Calculated properties

Formula, Space group, Functional, Mean atomic volume [Å³ per atom]
hexagonal Ca3FeN3, P63/m, DFT-PBEsol, 15.4